Computed values

MoO₂Cl₂ adsorbed on Mo(110) with an Zn precoverage of 14.3 nm⁻², periodic surface cell of 1.12 square nanometres by r2SCAN+rVV10//rev-vdW-DF2 (remark: the same calculation in rev-vdW-DF2 missed its lab check on clean surfaces; it may split as it lands) → change in adsorption energy from the clean surface (positive if weaker) 3.78 eV